DFT results

With PBE0-D3(BJ)/SMD//B3LYP-D4 with no outer waters and a literature proton hydration energy, we obtain for the aqueous equilibrium [Ag(C6H5N3)(H2O)3]⁺ ⇌ [Ag(C6H4N3)(H2O)] + 2 H2O + H⁺ (ligand, in any protonation state: benzotriazole) (remark: the same calculation in ωB97M-V/SMD missed its lab check; the method's mean absolute error on like measurements is 4.1 log units; a structure keeps a stray imaginary mode) a pKa value at 25 °C of 1.9.
Calculations on the acid ionization [InCl$_3$(H$_2$O)$_3$](aq) ⇌ H⁺(aq) + [InCl$_3$(OH)(H$_2$O)$_2$]⁻(aq) with LC-ωPBE-D3(BJ)/SMD//B3LYP-D4 with no outer waters and a literature proton hydration energy (remark: the same calculation in ωB97M-V/SMD missed its lab check; the method's mean absolute error on like measurements is 4.1 log units) yield a pKa value at 25 °C of 7.9.
With ωB97M-V/C-PCM//B3LYP-D4 with no outer waters and a literature proton hydration energy, we obtain for the aqueous protolytic equilibrium [Mg(NH$_3$)(H$_2$O)$_5$]²⁺ ⇄ [Mg(NH$_3$)(OH)(H$_2$O)$_4$]⁺ + H⁺ (remark: the same calculation in ωB97M-V/SMD missed its lab check) a pKa value at 25 °C of 10.8.
With DLPNO-CCSD(T)/CBS//B3LYP-D4 plus ωB97M-V/SMD solvation with no outer waters and a literature proton hydration energy, we obtain for the dissociation of [VO(H$_3$SiO$_4$)(OH)(H$_2$O)$_3$]⁺ into [VO(H$_3$SiO$_4$)(OH)$_2$], 2 H$_2$O and H⁺ in aqueous solution (ligand, in any protonation state: silicate) (remark: the same calculation in ωB97M-V/SMD missed its lab check; the method's mean absolute error on like measurements is 4.4 log units) a pKa value at 25 °C of -7.2.
Calculations on the acid ionization [Ru(OH)$_3$(H$_2$O)$_3$](aq) ⇌ H⁺(aq) + [Ru(OH)$_4$(H$_2$O)$_2$]⁻(aq) with ωB97M-V/SMD//B3LYP-D4 with 12 explicit outer waters (remark: this method missed its lab check; the method's mean absolute error on like measurements is 1.6 log units) yield a pKa value at 25 °C of 7.8 and a standard molar Gibbs energy of reaction at 25 °C of 44.5 kJ mol⁻¹.
With ωB97M-V/C-PCM//B3LYP-D4 with no outer waters and a literature proton hydration energy, we obtain for the aqueous protolytic equilibrium [Co(C$_2$H$_7$NO)(H$_2$O)$_4$]²⁺ ⇄ [Co(C$_2$H$_7$NO)(OH)(H$_2$O)$_3$]⁺ + H⁺ (ligand, in any protonation state: ethanolamine) (remark: the same calculation in ωB97M-V/SMD missed its lab check) a pKa value at 25 °C of 7.4.
Calculations on the aqueous equilibrium [CoF5(H2O)]²⁻ ⇌ [CoF5(OH)]³⁻ + H⁺ with ωB97M-V/SMD//B3LYP-D4 with 12 explicit outer waters (remark: this method missed its lab check; the method's mean absolute error on like measurements is 1.6 log units; a species may have a lower form) yield a pKa value at 25 °C of 10.5 and a standard molar Gibbs energy of reaction at 25 °C of 59.9 kJ mol⁻¹.
With PBE0-D3(BJ)/SMD//B3LYP-D4 with no outer waters and a literature proton hydration energy, we obtain for the acid ionization [MnO$_3$(OH)](aq) ⇌ H⁺(aq) + [MnO$_4$]⁻(aq) (remark: the same calculation in ωB97M-V/SMD missed its lab check; the method's mean absolute error on like measurements is 4.1 log units) a pKa value at 25 °C of -7.3.
With PBE0-D3(BJ)/SMD//B3LYP-D4 with 12 explicit outer waters, we obtain for the aqueous equilibrium [ZrCl2(OH)2(H2O)2] ⇌ [ZrCl2(OH)3(H2O)]⁻ + H⁺ (remark: the same calculation in ωB97M-V/SMD missed its lab check; the method's mean absolute error on like measurements is 2.2 log units) a pKa value at 25 °C of 1.9.
Calculations on the aqueous equilibrium [Ni(OH)3(H2O)3]⁻ ⇌ [Ni(OH)4]²⁻ + 2 H2O + H⁺ with ωB97M-V/SMD//B3LYP-D4 with no outer waters and a literature proton hydration energy (remark: this method missed its lab check; the method's mean absolute error on like measurements is 4.1 log units) yield a pKa value at 25 °C of 12.8 and a standard molar Gibbs energy of reaction at 25 °C of 73.1 kJ mol⁻¹.
Calculations on the acid ionization [WO(C$_6$H$_6$O$_7$)(OH)$_2$](aq) ⇌ H⁺(aq) + [WO$_2$(C$_6$H$_6$O$_7$)(OH)]⁻(aq) (ligand, in any protonation state: citrate) with ωB97M-V/SMD//B3LYP-D4 with no outer waters and a literature proton hydration energy (remark: this method missed its lab check; the method's mean absolute error on like measurements is 4.1 log units) yield a pKa value at 25 °C of -1.3 and a standard molar Gibbs energy of reaction at 25 °C of -7.5 kJ mol⁻¹.
With LC-ωPBE-D3(BJ)/SMD//B3LYP-D4 with no outer waters and a literature proton hydration energy, we obtain for the acid ionization of [In(C$_3$H$_4$N$_2$)(H$_2$O)$_5$]³⁺ in water to H⁺ and the conjugate base [In(C$_3$H$_4$N$_2$)(OH)(H$_2$O)$_4$]²⁺ (ligand, in any protonation state: pyrazole) (remark: the same calculation in ωB97M-V/SMD missed its lab check; the method's mean absolute error on like measurements is 4.1 log units; a structure keeps a stray imaginary mode) a pKa value at 25 °C of 0.5.
With r²SCAN-D4/SMD//B3LYP-D4 with 12 explicit outer waters, we obtain for the aqueous equilibrium [WO2(C6H6O7)(OH)]⁻ ⇌ [WO2(C6H5O7)(OH)]²⁻ + H⁺ (ligand, in any protonation state: citrate) (remark: the same calculation in ωB97M-V/SMD missed its lab check; the method's mean absolute error on like measurements is 2.6 log units) a pKa value at 25 °C of 3.9.
Calculations on the acid dissociation [MoO$_2$(C$_2$HO$_4$)$_2$(H$_2$O)$_2$] ⇌ [MoO$_2$(C$_2$H$_2$O$_4$)(C$_2$O$_4$)(OH)]⁻ + H$_2$O + H⁺ in aqueous solution (ligand, in any protonation state: oxalate) with PBE0-D3(BJ)/SMD//B3LYP-D4 with 12 explicit outer waters (remark: the same calculation in ωB97M-V/SMD missed its lab check; the method's mean absolute error on like measurements is 2.2 log units; a species often fell apart among outer waters) yield a pKa value at 25 °C of -8.4.
With ωB97M-V/SMD//B3LYP-D4 with no outer waters and a literature proton hydration energy, we obtain for [Co(OH)$_2$(H$_2$O)$_4$](aq) ⇌ [Co(OH)$_3$(H$_2$O)]⁻(aq) + 2 H$_2$O + H⁺(aq) (remark: this method missed its lab check; the method's mean absolute error on like measurements is 4.1 log units) a pKa value at 25 °C of 7.9 and a standard molar Gibbs energy of reaction at 25 °C of 45.3 kJ mol⁻¹.
With PBE0-D3(BJ)/SMD//B3LYP-D4 with 12 explicit outer waters, we obtain for the acid dissociation [Ru(C$_6$H$_6$O$_7$)(H$_2$O)$_4$]⁺(aq) ⇌ [Ru(C$_6$H$_5$O$_7$)(H$_2$O)$_3$](aq) + H$_2$O + H⁺(aq) (ligand, in any protonation state: citrate) (remark: the same calculation in ωB97M-V/SMD missed its lab check; the method's mean absolute error on like measurements is 2.2 log units) a pKa value at 25 °C of -2.6.